DFT results

With PBEsol+D3(BJ), we obtain for a (110) film of CaSnO3 (about 12 Å thick (on the ordered crystal's own axes)) a CBM depth below vacuum of 3.9 eV.
With PET-OMat-S (machine-learned potential), we obtain for a Ru-on-Co substitution in rhombohedral BaCoLa$_2$ (R3m, no. 160) (1 out of 7) a ΔE$_{sub}$ of -0.4 eV.
With vdW-DF2, we obtain for a (001)-oriented surface of monoclinic PtRhSr$_4$ (C2/c, no. 15) (film thickness 8.3 Å) an E$_{vac}$ − E$_F$ of 3.1 eV.
Calculations on a neutral Cd vacancy (site 3 of 3) in trigonal ordered Cd$_{0.5}$Zn$_{0.5}$S (P3m1, no. 156) (periodic cell with 36 atoms) with SCAN (remark: doubtful: the moment doesn't fit the electron count, so bands are partly filled on this k-mesh) yield a total magnetization of the cell of 0.783 Bohr magnetons and a maximum spin magnetic moment on a single atom of 0.134 Bohr magnetons.
With GGA-PBEsol, we obtain for hexagonal Ba$_2$Ga$_3$Si (P$\bar{6}$m2, no. 187) a C$_{33}$ of 78.56 GPa, a C$_{44}$ of 33.62 GPa, a Hill-averaged Poisson ratio of 0.210, a v$_L$ (polycrystal) of 4.139 km/s, an aggregate shear-wave velocity V$_S$ of 2.506 km/s and a Debye temperature Θ$_D$ from the average sound velocity of 275.3 K.
With r²SCAN, we obtain for Zn substituting for Ga in a sheet of HgGaTeI (1 in 9) (remark: doubtful) a CBM depth below vacuum of 5.2 eV.
With LDA, we obtain for a (010)-oriented surface of monoclinic Ba$_2$O$_6$SrTa (C2/m, no. 12) (film thickness 6.0 Å) an electronic density of states near the Fermi level (within about 0.2 eV) of 0.887 states/eV per atom.
Calculations on a Sn-on-Si substitution in trigonal Al$_3$PdSc$_3$Si$_2$ (P31m, no. 157) (1 out of 6) with HSEsol (remark: doubtful: the average over energy may be far from the value at the Fermi level itself, and can even change the other way) yield an electronic density of states near the Fermi level (within about 0.4 eV) of 0.326 states/eV per atom.
Calculations on a (11$\bar{2}$0)-oriented surface of rhombohedral ordered GeS$_{0.2}$Se$_{0.6}$Te$_{0.2}$ (R3m, no. 160) (film thickness 4.0 Å) with GGA-PBEsol yield a γ$_{surf}$ of 0.3 J/m².
With r²SCAN+rVV10, we obtain for a (110)-oriented surface of orthorhombic Co$_2$Rb$_2$RhS$_4$ (Fmmm, no. 69) (film thickness 7.4 Å) (remark: doubtful: it includes the strain energy of another functional's geometry) a γ$_{surf}$ of 1.0 J/m².
With r²SCAN+SOC, we obtain for a (001)-oriented surface of tetragonal ordered Ta$_{0.8}$Nb$_{0.2}$ (I4/m, no. 87) (film thickness 8.2 Å) an E$_{vac}$ − E$_F$ of 3.7 eV.
With HSE, we obtain for monoclinic ordered Cs$_2$PdTe$_{0.5}$Se$_{1.5}$ (Pm, no. 6) a mean atomic volume of 35 Å³/atom.
With GGA-PBEsol, we obtain for tetragonal Fe$_2$NiW (I$\bar{4}$m2, no. 119) a formation enthalpy of 0.0 eV atom⁻¹.
With PBEsol+DMFT, we obtain for Mo substituting for In in phi-AgIn2 (I4/mcm) (1 in 16) a largest lasting magnetic moment of any d shell in the paramagnetic regime of 1.550 Bohr magnetons and a maximum short-time (τ = 0) d-shell moment of 2.447 Bohr magnetons.
With r²SCAN, we obtain for a (110)-oriented surface of tetragonal MgZn$_2$Zr (P4/mmm, no. 123) (film thickness 4.4 Å) an electronic density of states near the Fermi level (within about 0.2 eV) of 0.956 states/eV per atom.
Calculations on orthorhombic HfScTi$_6$ (Amm2, no. 38) with MACE-MPA-0 (machine-learned potential) yield a Debye temperature Θ$_D$ from the average sound velocity of 334.3 K.
Calculations on monoclinic C$_5$Ge$_3$ (Cm, no. 8) with AM05 (remark: doubtful: it includes the strain energy of another functional's geometry) yield an enthalpy of mixing ΔH$_{mix}$ with respect to pure P63/mmc germanium and P63/mmc carbon of 728.6 meV per atom.
With GGA-PBEsol, we obtain for an As-on-Co substitution (12-fold site) in hexagonal Al$_5$Co$_2$ (P6$_3$/mmc, no. 194) (1 out of 8) an electronic density of states near the Fermi level (within about 0.4 eV) of 0.324 states/eV per atom.
With LDA (VWN), we obtain for cubic Ca$_3$FeO (Pm$\bar{3}$m, no. 221) a theoretical energy band gap of 0.0 eV.
Calculations on a Re-on-Zr substitution (4-fold site) in tetragonal GeO$_8$Zr$_3$ (I$\bar{4}$2m, no. 121) (Re doping level: 16.7%) with optB86b-vdW (remark: doubtful: differences from other cells or methods may come from unequal k-meshes, smearings or other settings) yield a maximum spin magnetic moment on a single atom of 2.304 Bohr magnetons.
With r²SCAN, we obtain for monoclinic As$_4$LaPd$_4$Sr$_3$ (C2/m, no. 12) a mean atomic volume of 23 Å³/atom.
Calculations on a (11$\bar{2}$0)-oriented surface of rhombohedral AuNi$_2$Sn$_4$ (R$\bar{3}$m, no. 166) (film thickness 4.2 Å) with SevenNet-0 (machine-learned potential) yield a γ$_{surf}$ of 0.6 J/m².
With GGA-PBEsol, we obtain for the (010) surface of K2BaCd2Te4 (C2/m) (9.2 Å film) a γ$_{surf}$ of 0.4 J/m².
With HSE, we obtain for monoclinic NaO$_8$S$_2$Tm (P2$_1$/m, no. 11) a maximum spin magnetic moment on a single atom of 1.956 Bohr magnetons.
Calculations on ZrAuGa (Pnma) with SevenNet-0 (machine-learned potential) (remark: doubtful: it relaxed to a cell whose proportions differ from the given one's by over 8%) yield a mean atomic volume of 19 Å³/atom.
Calculations on monoclinic In$_2$MgSr$_3$ (P2/m, no. 10) with GGA-PBEsol yield a mean atomic volume of 33 Å³/atom.
With r²SCAN+rVV10, we obtain for a P-on-C substitution in orthorhombic NaCN$_4$H$_3$O (Pmma, no. 51) (1 out of 4) a total magnetization of the cell of 1 Bohr magnetons and a maximum spin magnetic moment on a single atom of 0.212 Bohr magnetons.
Calculations on a vanadium-on-Sn substitution in chalcopyrite zinc tin antimonide (1 out of 8) with r²SCAN+D3(BJ) (remark: doubtful) yield a ΔE$_{sub}$ of 1.1 eV.
With GGA-PBEsol, we obtain for a thin film exposing the (11$\bar{2}$0) face of NSnTi$_2$ (~8 Å thick, indexed on the ordered crystal's axes) a lattice constant a of 5.324 Å, a b-axis lattice constant of 7.062 Å, an average nearest-neighbour interatomic distance of 2.207 Å and a vertical distance between the top and bottom atoms of 6.600 Å.
Calculations on a neutral O vacancy (site 2 of 4) in monoclinic CaGe$_2$MnO$_7$ (C2, no. 5) (periodic cell with 33 atoms) with GGA-PBEsol yield a theoretical E$_{LUMO}$ − E$_{HOMO}$ of 0.422 eV.
With vdW-DF3-opt1, we obtain for a (0001)-oriented surface of trigonal Cu$_3$In$_2$ (P$\bar{3}$m1, no. 164) (film thickness 5.4 Å) an E$_{vac}$ − E$_F$ of 4.4 eV.
Calculations on a (001)-oriented surface of orthorhombic CoNiSi (Pnma, no. 62) (film thickness 3.5 Å) with PBEsol+SOC yield a total magnetic moment per atom of 0.3 Bohr magnetons per atom.